The reaction B2H6 → B2H5* + H* on clean p(2×2)-reconstructed Si(100) surface with asymmetric dimers (1.18 nm² cell) was studied in r²SCAN+rVV10 (remark: this method missed its lab check on barriers; a lower path may exist; other bonds change too), where its activation energy from the adsorbed state equals 0.04 eV, its E_TS relative to the separated reactants equals -0.38 eV and its highest energy barrier from a minimum lying on the path itself equals 0.54 eV. Within HSE06-D3(BJ)//r²SCAN+rVV10, the reaction PHC(CH3)3* → PH2* + CH2C(CH3)2(g) (β-hydride elimination; the group's β H atom goes to the P atom that bore the alkyl) at the two atoms of one dimer (Ge-PHC(CH3)3 and Ge-H) on otherwise H-covered Si(001)-2×1, with its top layer of Ge (2.36 nm² cell) (remark: not checked against measurements; a lower path may exist) is found to have a forward activation energy of 2.80 eV and an energy barrier of the reverse surface reaction, from adsorbed products of 1.81 eV. Within ωB97M-V//r²SCAN+rVV10, the reaction CHO2* + H2 → HCOOH + H* at a full inhibitor layer of HCOOH (bound by HCOOH + OH* → CHO2* + H2O; 1.4 per nm²) on methylated amorphous SiO₂ with 2.8 Si-CH₃/nm² and 1.4 OH/nm² (model of SiOCH) (1.45 nm² cell) (remark: r2SCAN+rVV10 missed its lab check on layers' densities and losses; one patch of a glass that a learned potential made; the slab may have a lower form) is found to have an activation energy from the adsorbed state of 2.03 eV, an E_TS relative to the separated reactants of 1.94 eV, an adsorbed-product state energy with respect to the isolated reactants of 0.68 eV, a reaction energy to the fully separated products, referenced to the separated reactants of 1.02 eV and a gaseous product desorption energy of 0.34 eV. The etch step (*N)2(*NH)Si(NH2) + H2O(g) → (*N)2(*NH)Si(OH) + NH3(g) (H2O replacing NH2) on beta-Si₃N₄ (0001) surface bearing 6.0 NH₂ and 6.0 NH per nm² (1.50 nm² cell) was studied in RPBE//r²SCAN+rVV10 (remark: r2SCAN+rVV10 missed its lab check on barriers), where its activation barrier relative to the adsorbed state equals 1.77 eV, its transition state energy with respect to the separated reactants equals 1.64 eV and its transition-state energy relative to the adsorbed products equals 2.18 eV. Within RPBE//r²SCAN+rVV10, the reaction O-H* + AlH3(NEtMe2) → O-AlH2(NEtMe2)* + H2 (first ligand exchange) on (0001)-oriented α-Al₂O₃ with a hydroxylated surface, 15.3 bridge-bonded OH per nm² (1.37 nm² cell) (remark: r2SCAN+rVV10 missed its lab check on barriers) is found to have an activation barrier relative to the adsorbed state of 0.76 eV, an E_TS relative to separated reactants of 0.56 eV and an energy barrier of the reverse surface reaction, from adsorbed products of 0.71 eV. Within HSE06-D3(BJ)//r²SCAN+rVV10, the reaction SiH4(g) → SiH3* + H* (dissociative adsorption) at the two atoms of one dimer (bare Si and bare Si) on clean Si(001)-(2×1) with a subsurface Sb atom under the reaction site (2.36 nm² cell) (remark: r2SCAN+rVV10 missed its lab check on barriers; a barrierless path may exist; its electronic state is in doubt) is found to have an activation barrier relative to the adsorbed state of 0.39 eV, an E_TS relative to separated reactants of -0.04 eV, an energy barrier of the reverse step of 1.98 eV and a ΔE‡_overall, largest rise from any state to a subsequent one of 0.39 eV. Within rev-vdW-DF2//r²SCAN+rVV10, the reaction O-H* + SiMe3(NMe2) → O-SiMe3* + HNMe2 (SiMe3(NMe2) = (dimethylamino)trimethylsilane) on amorphous TiO2 with 4.1 OH per nm² (1.46 nm² cell) (remark: r2SCAN+rVV10 missed its lab check on barriers; one patch of a glass that a learned potential made) is found to have an activation energy from the adsorbed state of 0.26 eV and an E_TS relative to the separated reactants of -0.74 eV. Within r²SCAN+rVV10, the reaction SbH3(g) → SbH2* + H* (dissociative adsorption) at neighbouring atoms of two dimers in one row (bare Ge and bare Ge) on clean Ge(001)-(2×1) surface (2.56 nm² cell) (remark: this method missed its lab check on barriers; a barrierless path may exist) is found to have an activation barrier relative to the adsorbed state of 0.32 eV, an E_TS relative to separated reactants of -0.51 eV and an energy barrier of the reverse step of 1.24 eV. The reaction AsH3(g) → AsH2* + H* (dissociative adsorption; AsH2 goes to the Si atom and H to the C atom) at the two atoms of one dimer (bare Si and bare C) on clean Si(001)-(2×1) surface (2.36 nm² cell) was studied in HSE06-D3(BJ)//r²SCAN+rVV10 (remark: r2SCAN+rVV10 missed its lab check on barriers), where its activation barrier relative to the adsorbed state equals 0.65 eV, its E_TS relative to separated reactants equals -0.27 eV and its energy barrier of the reverse step equals 2.51 eV. The reaction O-SnBr3* + H2O → O-SnBr2(OH)* + HBr (co-reactant's ligand exchange; following O-H* + SnBr4 → O-SnBr3* + HBr; the grafted Sn is bonded to two O of the surface) on amorphous InGaZnO4 with 6.9 OH per nm² (1.16 nm² cell) was studied in r²SCAN+rVV10 (remark: this method missed its lab check on barriers; a lower path may exist; one patch of a glass that a learned potential made; the barrier may be largely the molecule's release from another site; the saddle may be that of another motion), where its activation barrier relative to the adsorbed state equals 1.73 eV, its E_TS relative to separated reactants equals 0.64 eV, its reverse activation energy from an intermediate equals 0.35 eV and its max(E_j − E_i) over all states i and later states j of the reaction path, including the desorbed state equals 2.13 eV. The etch step *OH + *OH → *O + H2O(g) (H2O forming from OH and a neighbouring OH; once the site has reacted with 2 HBr) on unpassivated MgO(100) surface (1.41 nm² cell) was studied in rev-vdW-DF2//r²SCAN+rVV10 (remark: not checked against measurements; a higher saddle may lie on the way; the initial surface may have a lower form; the saddle covers only a later part of the step), where its reaction barrier height equals 1.49 eV and its max(E_later − E_earlier) over all pairs of states on the reaction pathway, desorption included equals 1.79 eV. The reaction O-H* + RuCpEt(CO)2 → O-RuEt(CO)2* + CpH (RuCpEt(CO)2 = dicarbonyl(cyclopentadienyl)(ethyl)ruthenium) on amorphous HfO₂ with 6.7 OH/nm² (1.19 nm² cell) was studied in rev-vdW-DF2//r²SCAN+rVV10 (remark: r2SCAN+rVV10 missed its lab check on barriers; a higher saddle may lie on the way; one patch of a glass that a learned potential made), where its activation energy from the adsorbed state equals 1.40 eV and its E_TS relative to the separated reactants equals 0.55 eV.